Calculated properties

Formula	Space group	System	Functional	max. atomic spin moment ms [μ_B]
Sr2FeAlO6	P4/mmm	Ge substituting for Al, 1 in 4	PBEsol	2.454